Computed values

Compound & Space group & Theory & Remark & ΔE$_{mix}$ vs. P4/nmm BaCuTe$_2$ and P4/nmm PbCuTe$_2$ [meV atom⁻¹] \\
\hline
BaPbCu$_2$Te$_4$ & Imma & r2SCAN & doubtful: the cell and its end members may not have kept one structure & -7.307 \\
Ba$_3$PbCu$_4$Te$_8$ & I4mm & PBEsol & doubtful: the cell and its end members may not have kept one structure & -3.861 \\